Simulation summary

| formula | case | theory | remark | result |
|---|---|---|---|---|
| the reaction Ir(CH2CH)(C2H4)* → Ir(C2H4)* + CH2CH* on Ir(100) | - | harmonic transition-state theory on RPBE//rev-vdW-DF2 | - | log10 of the forward rate constant in s⁻¹ (200 °C) 9.4; log10 of the forward rate constant in s⁻¹ (300 °C) 9.9; log10 of the forward rate constant in s⁻¹ (400 °C) 10.3; log10 of the backward rate constant in s⁻¹ (300 °C, per site at unit coverages) 7.8 |
| elementary step Al(CH₃)₂Cl* → Al(CH₃)Cl* + CH₃* on the Al/Sc termination of Al₃Sc(111) in the presence of 10.3 preadsorbed Sc atoms/nm² | periodic surface cell of 1.16 square nanometres | harmonic transition-state theory on rev-vdW-DF2 | this method missed its lab check on clean surfaces' barriers; the surface itself rearranges; the program warned about an electronic state; an adsorbed state may be short-lived; it may split as it lands; the barrier may be too high, as the path starts above the reactants' lowest state; may be too fast, as any rise to the separated fragments isn't counted | log10 of the forward rate constant in s⁻¹ (200 °C) 6.4; log10 of the forward rate constant in s⁻¹ (300 °C) 7.6; log10 of the forward rate constant in s⁻¹ (400 °C) 8.5 |
| step Si₃H₈* → SiH₃SiH₂SiH₂* + H* on EtCp-precovered NiSi(111) (Ni/Si termination, 1.9 EtCp nm⁻²) | periodic surface cell of 1.54 square nanometres | harmonic transition-state theory on optB88-vdW//rev-vdW-DF2 | the same calculation in rev-vdW-DF2 missed its lab check on clean surfaces' barriers; a lower path, on which other bonds change too, may exist | log10 of the forward rate constant in s⁻¹ (200 °C) 5.0; log10 of the forward rate constant in s⁻¹ (300 °C) 6.3; log10 of the forward rate constant in s⁻¹ (400 °C) 7.2; log10 of the backward rate constant in s⁻¹ (300 °C, per site at unit coverages) -4.9; log10 of the reaction probability per collision from the gas (300 °C, if the layer doesn't block it) -5.8 |
| SiHCl₃* → SiCl₃* + H*, Co/Si-terminated CoSi(100), 0.6 iPr-dad nm⁻² precoverage | 1.56 nm² cell, iPr-dad: 1,4-diisopropyl-1,4-diazabutadiene | harmonic transition-state theory on optB88-vdW//rev-vdW-DF2 | the same calculation in rev-vdW-DF2 missed its lab check on clean surfaces' barriers; may be too fast, as any rise to the separated fragments isn't counted | log10 of the forward rate constant in s⁻¹ (200 °C) 10.8; log10 of the forward rate constant in s⁻¹ (300 °C) 11.2; log10 of the forward rate constant in s⁻¹ (400 °C) 11.6; log10 of the reaction probability per collision from the gas (300 °C, if the layer doesn't block it) 0.0 |
| SiH₂I₂* → SiH₂I* + I* on Si-terminated RhSi(011) (MnP type, b < a < c) with 8.8 Cl nm⁻² preadsorbed | periodic surface cell of 1.58 square nanometres | harmonic transition-state theory on rev-vdW-DF2 | this method missed its lab check on clean surfaces' barriers; a lower path may have been missed | log10 of the forward rate constant in s⁻¹ (200 °C) 3.0; log10 of the forward rate constant in s⁻¹ (300 °C) 4.8; log10 of the forward rate constant in s⁻¹ (400 °C) 6.0; log10 of the backward rate constant in s⁻¹ (300 °C, per site at unit coverages) -3.0 |
| surface reaction Si₂Cl₆(a) → 2 SiCl₃(a) on Si-terminated CoSi₂ (111) precovered with 8.1 Cl per square nanometre | periodic surface cell of 1.12 square nanometres | harmonic transition-state theory on optB88-vdW//rev-vdW-DF2 | the same calculation in rev-vdW-DF2 missed its lab check on clean surfaces' barriers; the surface itself rearranges; the barrier may be too high, as the path starts above the reactants' lowest state; the layer rearranges into a higher form than its reference, and a lower one may exist; only an estimate, as no saddle converged; may be too fast, as any rise to the separated fragments isn't counted; further bonds break past the saddle | log10 of the forward rate constant in s⁻¹ (200 °C) -50.7; log10 of the forward rate constant in s⁻¹ (300 °C) -39.8; log10 of the forward rate constant in s⁻¹ (400 °C) -32.1 |
| the reaction AlHCl2* → AlCl2* + H* on Al/Cu-terminated θ-CuAl2(101) | - | harmonic transition-state theory on optB88-vdW//rev-vdW-DF2 | the same calculation in rev-vdW-DF2 missed its lab check on barriers | log10 of the forward rate constant in s⁻¹ (200 °C) 12.1; log10 of the forward rate constant in s⁻¹ (300 °C) 12.4; log10 of the forward rate constant in s⁻¹ (400 °C) 12.6; log10 of the backward rate constant in s⁻¹ (300 °C, per site at unit coverages) 10.8; log10 of the reaction probability per collision from the gas (300 °C) 0.0 |
| Al(acac)* → Al* + acac* on the Pt(111) surface | acac: acetylacetonate | harmonic transition-state theory on rev-vdW-DF2 | this method missed its lab check on barriers | log10 of the forward rate constant in s⁻¹ (200 °C) -12.5; log10 of the forward rate constant in s⁻¹ (300 °C) -8.1; log10 of the forward rate constant in s⁻¹ (400 °C) -5.0; log10 of the backward rate constant in s⁻¹ (300 °C, per site at unit coverages) 11.4 |
| the reaction MoH2(Cp)* → MoH2* + (Cp)* on Mo/Si-terminated tetragonal MoSi2(110) | - | harmonic transition-state theory on r2SCAN+rVV10//rev-vdW-DF2 | the same calculation in rev-vdW-DF2 missed its lab check on barriers | log10 of the forward rate constant in s⁻¹ (200 °C) -8.4; log10 of the forward rate constant in s⁻¹ (300 °C) -4.4; log10 of the forward rate constant in s⁻¹ (400 °C) -1.7; log10 of the backward rate constant in s⁻¹ (300 °C, per site at unit coverages) 8.4 |
| the reaction CH3CH2I* → C2H5* + I* on Ru(0001) precovered with 2.0 CH2CHCHCH2 per nm² | 1.02 nm² cell | harmonic transition-state theory on optB88-vdW//rev-vdW-DF2 | the same calculation in rev-vdW-DF2 missed its lab check on clean surfaces' barriers; the barrier may be too low, as DFT didn't follow the whole path | log10 of the forward rate constant in s⁻¹ (200 °C) 11.5; log10 of the forward rate constant in s⁻¹ (300 °C) 11.9; log10 of the forward rate constant in s⁻¹ (400 °C) 12.1; log10 of the backward rate constant in s⁻¹ (300 °C, per site at unit coverages) -1.8 |
| the reaction ZrCl2* → ZrCl* + Cl* on Al-terminated D023-ZrAl3(110) | - | harmonic transition-state theory on optB88-vdW//rev-vdW-DF2 | the same calculation in rev-vdW-DF2 missed its lab check on barriers | log10 of the forward rate constant in s⁻¹ (200 °C) 5.2; log10 of the forward rate constant in s⁻¹ (300 °C) 6.5; log10 of the forward rate constant in s⁻¹ (400 °C) 7.4; log10 of the backward rate constant in s⁻¹ (300 °C, per site at unit coverages) 7.6 |
| Al(CH₃)₂Cl_ads → Al(CH₃)₂_ads + Cl_ads on aluminum-terminated Ni₂Al₃(10-11) | - | harmonic transition-state theory on rev-vdW-DF2 | this method missed its lab check on barriers | log10 of the forward rate constant in s⁻¹ (200 °C) 10.1; log10 of the forward rate constant in s⁻¹ (300 °C) 10.5; log10 of the forward rate constant in s⁻¹ (400 °C) 10.9; log10 of the backward rate constant in s⁻¹ (300 °C, per site at unit coverages) 9.5; log10 of the reaction probability per collision from the gas (300 °C) 0.0 |
| MoO₂Cl₂* dissociation into MoOCl₂* and O* on Si-terminated Mo₃Si(110) with 7.4 preadsorbed Cl atoms per nm² | periodic surface cell of 1.35 square nanometres | harmonic transition-state theory on rev-vdW-DF2 | this method missed its lab check on clean surfaces' barriers; the layer rearranges into a higher form than its reference, and a lower one may exist; may be too fast, as any rise to the separated fragments isn't counted | log10 of the forward rate constant in s⁻¹ (200 °C) 9.0; log10 of the forward rate constant in s⁻¹ (300 °C) 9.7; log10 of the forward rate constant in s⁻¹ (400 °C) 10.2 |
| AlH(Me-amd)* → AlH* + Me-amd* over Co(0001) | Me-amd: N,N'-dimethylacetamidinate | harmonic transition-state theory on rev-vdW-DF2 | this method missed its lab check on barriers | log10 of the forward rate constant in s⁻¹ (200 °C) 0.1; log10 of the forward rate constant in s⁻¹ (300 °C) 1.8; log10 of the forward rate constant in s⁻¹ (400 °C) 2.9; log10 of the backward rate constant in s⁻¹ (300 °C, per site at unit coverages) 10.2 |
| the reaction SiI2CH3* → CH3* + SiI2* on Sc/Si-terminated ScSi(010) (axes c < a < b) | - | harmonic transition-state theory on optB88-vdW//rev-vdW-DF2 | the same calculation in rev-vdW-DF2 missed its lab check on barriers; only an estimate, as no saddle converged; a reactant or product has no intact minimum; further bonds break past the saddle | log10 of the forward rate constant in s⁻¹ (200 °C) 8.9; log10 of the forward rate constant in s⁻¹ (300 °C) 9.6; log10 of the forward rate constant in s⁻¹ (400 °C) 10.1 |
| reaction Rh(MeCp)(chd)* → Rh(cyclo[CH2CHCHCHCHCH])(MeCp)* + H* on Rh(111) precovered with 10.2 H per nm² | 1.57 nm² cell, chd: 1,3-cyclohexadiene | harmonic transition-state theory on rev-vdW-DF2 | this method missed its lab check on clean surfaces' barriers; may be too fast, as any rise to the separated fragments isn't counted | log10 of the forward rate constant in s⁻¹ (200 °C) 6.0; log10 of the forward rate constant in s⁻¹ (300 °C) 7.2; log10 of the forward rate constant in s⁻¹ (400 °C) 8.0 |
| surface step ZrI₄* + SiI₃* → ZrI₃* + SiI₄* at the Si-terminated (021) surface of ZrSi₂ (axes c < a < b) | - | harmonic transition-state theory on rev-vdW-DF2 | this method missed its lab check on barriers; a lower path, on which other bonds change too, may exist; the barrier may be far too high, as the top wasn't joined to the reactant; no saddle, as the path falls straight to the products; further bonds break past the saddle | log10 of the forward rate constant in s⁻¹ (200 °C, per site at unit coverages) 7.7; log10 of the forward rate constant in s⁻¹ (300 °C, per site at unit coverages) 8.5; log10 of the forward rate constant in s⁻¹ (400 °C, per site at unit coverages) 9.1; log10 of the backward rate constant in s⁻¹ (300 °C, per site at unit coverages) 10.6 |
| HfSi(210) surface reaction SiCl₂F₂* → SiClF₂* + Cl* (Si-terminated slab, cell edges b < c < a) | - | harmonic transition-state theory on optB88-vdW//rev-vdW-DF2 | the same calculation in rev-vdW-DF2 missed its lab check on barriers; DFT didn't follow the whole path | log10 of the forward rate constant in s⁻¹ (200 °C) 8.6; log10 of the forward rate constant in s⁻¹ (300 °C) 9.2; log10 of the forward rate constant in s⁻¹ (400 °C) 9.7; log10 of the backward rate constant in s⁻¹ (300 °C, per site at unit coverages) -6.7; log10 of the reaction probability per collision from the gas (300 °C) -1.9 |
| the reaction Si3H8* → SiH3SiH2SiH2* + H* on Si-terminated tetragonal WSi2(112) precovered with 8.0 Cl per nm² | 1.24 nm² cell | harmonic transition-state theory on r2SCAN+rVV10//rev-vdW-DF2 | the same calculation in rev-vdW-DF2 missed its lab check on clean surfaces' barriers; the surface itself rearranges; the layer rearranges into a lower form than its reference; the layer has a lower arrangement that the search missed; counts from the reactant's rearranged layer; the top may be too high, as its layer is in a higher form than the reactant's; may include a further rebuilding of the surface | log10 of the forward rate constant in s⁻¹ (200 °C) 2.2; log10 of the forward rate constant in s⁻¹ (300 °C) 3.6; log10 of the forward rate constant in s⁻¹ (400 °C) 4.6 |
| the reaction Ti(N(CH3)2)2Cl2* → Ti(N(CH3)2)Cl2* + N(CH3)2* on Al-terminated Al3Ti(110) precovered with 5.0 C2H5 per nm² | 1.4 nm² cell | harmonic transition-state theory on RPBE//rev-vdW-DF2 | the barrier may be too high, as the path starts above the reactants' lowest state; the saddle has no imaginary mode on a rigid slab; the program warned about an electronic state; the layer rearranges into a higher form than its reference, and a lower one may exist; may be too fast, as any rise to the separated fragments isn't counted; the reactant is unbound in this method, so this means little | log10 of the forward rate constant in s⁻¹ (200 °C) -32.6; log10 of the forward rate constant in s⁻¹ (300 °C) -25.1; log10 of the forward rate constant in s⁻¹ (400 °C) -19.9 |
| Si₃H₈(ads) → SiH₃SiHSiH₃(ads) + H(ads) over Cl-precovered (7.2 per nm²) Ru/Si-terminated RuSi(110) of the CsCl type | periodic surface cell of 0.97 square nanometres | harmonic transition-state theory on r2SCAN+rVV10//rev-vdW-DF2 | the same calculation in rev-vdW-DF2 missed its lab check on clean surfaces' barriers; the surface itself rearranges; the layer rearranges into a higher form than its reference, and a lower one may exist; it may split as it lands; the barrier may be too high, as the path starts above the reactants' lowest state | log10 of the forward rate constant in s⁻¹ (200 °C) 1.6; log10 of the forward rate constant in s⁻¹ (300 °C) 3.7; log10 of the forward rate constant in s⁻¹ (400 °C) 5.1 |
| the reaction SiBr(CH3)3* → SiBr(CH3)2* + CH3* on W(110) | - | harmonic transition-state theory on rev-vdW-DF2 | this method missed its lab check on barriers; only an estimate, as no saddle converged; further bonds break past the saddle | log10 of the forward rate constant in s⁻¹ (200 °C) 5.3; log10 of the forward rate constant in s⁻¹ (300 °C) 6.7; log10 of the forward rate constant in s⁻¹ (400 °C) 7.8; log10 of the reaction probability per collision from the gas (300 °C) -2.9 |
| reaction Ru(EtCp)2* → Ru(EtCp)* + (EtCp)* on Al-terminated RuAl(100) precovered with 6.2 CH3 per nm² | periodic surface cell of 1.61 square nanometres | harmonic transition-state theory on RPBE//rev-vdW-DF2 | only an estimate, as no saddle converged; may be too fast, as any rise to the separated fragments isn't counted; the reactant is unbound in this method, so this means little | log10 of the forward rate constant in s⁻¹ (200 °C) -19.3; log10 of the forward rate constant in s⁻¹ (300 °C) -13.8; log10 of the forward rate constant in s⁻¹ (400 °C) -9.9 |
| the reaction Al(acac)* → Al* + acac* on Al-terminated NiAl(100) | acac: acetylacetonate | harmonic transition-state theory on RPBE//rev-vdW-DF2 | DFT didn't follow the whole path | log10 of the forward rate constant in s⁻¹ (200 °C) 9.0; log10 of the forward rate constant in s⁻¹ (300 °C) 9.7; log10 of the forward rate constant in s⁻¹ (400 °C) 10.2; log10 of the backward rate constant in s⁻¹ (300 °C, per site at unit coverages) 4.0 |
| SiHF₂_ads → SiHF_ads + F_ads on silicon-terminated Mo₅Si₃(110) | - | harmonic transition-state theory on optB88-vdW//rev-vdW-DF2 | the same calculation in rev-vdW-DF2 missed its lab check on barriers | log10 of the forward rate constant in s⁻¹ (200 °C) 1.6; log10 of the forward rate constant in s⁻¹ (300 °C) 3.6; log10 of the forward rate constant in s⁻¹ (400 °C) 5.0; log10 of the backward rate constant in s⁻¹ (300 °C, per site at unit coverages) 8.5 |
| the reaction AlH(CH3)2* → Al(CH3)2* + H* on Al/Co-terminated CoAl(110) precovered with 6.6 CH3 per nm² | 0.91 nm² cell | harmonic transition-state theory on RPBE//rev-vdW-DF2 | the layer rearranges into a higher form than its reference, and a lower one may exist | log10 of the forward rate constant in s⁻¹ (200 °C) 12.4; log10 of the forward rate constant in s⁻¹ (300 °C) 12.4; log10 of the forward rate constant in s⁻¹ (400 °C) 12.4 |
| reaction Ni(CH3NC(CH3)NCH2)(Me-amd)* → Ni(Me-amd)* + CH3NC(CH3)NCH2* on Ni(111) | Me-amd: N,N'-dimethylacetamidinate | harmonic transition-state theory on rev-vdW-DF2 | this method missed its lab check on barriers; the barrier may be too low, as DFT didn't follow the whole path; DFT didn't follow the whole path | log10 of the forward rate constant in s⁻¹ (200 °C) 4.6; log10 of the forward rate constant in s⁻¹ (300 °C) 6.4; log10 of the forward rate constant in s⁻¹ (400 °C) 7.7; log10 of the backward rate constant in s⁻¹ (300 °C, per site at unit coverages) 6.2 |
| reaction SiH₃Cl* → SiH₂Cl* + H* on Si-terminated NbSi₂(10-12) precovered with 7.8 CH₃ per nm² | periodic surface cell of 1.53 square nanometres | harmonic transition-state theory on optB88-vdW//rev-vdW-DF2 | the same calculation in rev-vdW-DF2 missed its lab check on clean surfaces' barriers; the surface itself rearranges; the layer rearranges into a higher form than its reference, and a lower one may exist; may include a further rebuilding of the surface | log10 of the forward rate constant in s⁻¹ (200 °C) 12.9; log10 of the forward rate constant in s⁻¹ (300 °C) 13.0; log10 of the forward rate constant in s⁻¹ (400 °C) 13.1; log10 of the backward rate constant in s⁻¹ (300 °C, per site at unit coverages) 8.5 |
| decomposition of surface-bound CH₃OH to surface-bound CH₂OH and H on Mo(110) with 2.9 coadsorbed (CH₃)₃CN per nm² | periodic surface cell of 1.75 square nanometres | harmonic transition-state theory on optB88-vdW//rev-vdW-DF2 | the same calculation in rev-vdW-DF2 missed its lab check on clean surfaces' barriers | log10 of the forward rate constant in s⁻¹ (200 °C) 4.0; log10 of the forward rate constant in s⁻¹ (300 °C) 5.4; log10 of the forward rate constant in s⁻¹ (400 °C) 6.5; log10 of the backward rate constant in s⁻¹ (300 °C, per site at unit coverages) -0.2; log10 of the reaction probability per collision from the gas (300 °C, if the layer doesn't block it) -6.6 |
| reaction Ti(N(CH3)2)4* → Ti(N(CH3)2)3* + N(CH3)2* on Si-terminated C54-TiSi2(111) precovered with 8.8 Si per nm² | periodic surface cell of 1.82 square nanometres | harmonic transition-state theory on RPBE//rev-vdW-DF2 | the barrier may be far too high, as the path may not begin at the reactant's lowest pose; the search may have missed a lower arrangement of the layer; the reactant is unbound in this method, so this means little | log10 of the forward rate constant in s⁻¹ (200 °C) 1.1; log10 of the forward rate constant in s⁻¹ (300 °C) 3.0; log10 of the forward rate constant in s⁻¹ (400 °C) 4.3 |
| reaction Al(N(CH3)2)2(acac)* → Al(N(CH3)2)(acac)* + N(CH3)2* on Al/Cu-terminated η2-CuAl(001) (axes b < c < a) | acac: acetylacetonate | harmonic transition-state theory on rev-vdW-DF2 | this method missed its lab check on barriers | log10 of the forward rate constant in s⁻¹ (200 °C) 8.6; log10 of the forward rate constant in s⁻¹ (300 °C) 9.5; log10 of the forward rate constant in s⁻¹ (400 °C) 10.1; log10 of the backward rate constant in s⁻¹ (300 °C, per site at unit coverages) 8.7; log10 of the reaction probability per collision from the gas (300 °C) 0.0 |